Calculated properties

* zinc blende GeSi, sodium dopant on a silicon site (Na_Si), modeled as ordered, uncharged defects at 1E20/cm³, 1 unpaired e⁻ each: HSE06 (partly with r2SCAN force constants) + T-matrix and Boltzmann transport (remark: the same calculation in r2SCAN missed its lab check; leaves out scattering by the defect's spin or reorientation; may not be converged in the phonon mesh; the change in the bonds probably reaches beyond the atoms calculated; rough, as its spin state depends on the k-points; the real, disordered material conducts heat much less well; rough, as an atom is too loosely held to be harmonic) lattice thermal conductivity at 200 K 35.3 W/(m K), lattice thermal conductivity at 400 K 26.5 W/(m K), lattice thermal conductivity at 600 K 21.9 W/(m K)
* zinc blende BP in F-43m, yttrium dopant on a boron site (Y_B), 1E20 defects/cm3 of charge +2, Y relaxes away from the ideal site, phonon scattering by carriers not included: r2SCAN + T-matrix and Boltzmann transport (remark: this method missed its lab check on dopants that give free carriers; rough, as its electronic state depends on the k-points; rough, as an atom is too loosely held to be harmonic; sensitive to a small gap between the defect's levels; its structure depends on the supercell's size) lattice thermal conductivity at 200 K 121 W/(m K), lattice thermal conductivity at 400 K 82.1 W/(m K), lattice thermal conductivity at 600 K 65.3 W/(m K)
* InAs, gold dopant on an indium site (Au_In), neutral charge state, spin moment 2 μB, defect density 1×10²⁰ cm⁻³: HSE06 (partly with r2SCAN force constants) + T-matrix and Boltzmann transport (remark: the same calculation in r2SCAN missed its lab check; leaves out scattering by the defect's spin or reorientation; from a small supercell, whose images affect the defect strongly) lattice thermal conductivity at 200 K 12.0 W/(m K), lattice thermal conductivity at 400 K 7.36 W/(m K), lattice thermal conductivity at 600 K 5.38 W/(m K)
* zinc blende AlP in F-43m, boron dopant on a phosphorus site (B_P), neutral charge state, spin moment 2 μB, defect density 1×10²⁰ cm⁻³: HSE06 (partly with r2SCAN force constants) + T-matrix and Boltzmann transport (remark: the same calculation in r2SCAN missed its lab check; leaves out scattering by the defect's spin or reorientation; rough, as its electronic state depends on the k-points; rough, as an atom is too loosely held to be harmonic) lattice thermal conductivity at 200 K 49.8 W/(m K), lattice thermal conductivity at 400 K 31.4 W/(m K), lattice thermal conductivity at 600 K 23.1 W/(m K)
* tetragonal rutile SnO2, copper dopant on a tin site (Cu_Sn), charge state -1, 2 unpaired electrons, free-carrier scattering neglected, defect concentration 1 × 10²⁰ cm⁻³, directionally averaged: HSE06 (partly with r2SCAN force constants) + T-matrix and Boltzmann transport (remark: the same calculation in r2SCAN missed its lab check on dopants that give free carriers; the defect's scattering is probably a little low; leaves out scattering by the defect's spin or reorientation) lattice thermal conductivity at 200 K 65.5 W/(m K), lattice thermal conductivity at 400 K 30.3 W/(m K), lattice thermal conductivity at 600 K 19.7 W/(m K)
* 4H-SiC, chromium interstitial defect (Cr_i), 4H polytype, charge +1, 1 unpaired electron(s), no free-carrier scattering, 1×10²⁰ defects/cm³, direction-averaged: PBEsol (partly with r2SCAN force constants) + T-matrix and Boltzmann transport (remark: the same calculation in r2SCAN missed its lab check on dopants that give free carriers; the defect's scattering is probably a little low; leaves out scattering by the defect's spin or reorientation) lattice thermal conductivity at 200 K 370 W/(m K), lattice thermal conductivity at 400 K 158 W/(m K), lattice thermal conductivity at 600 K 106 W/(m K)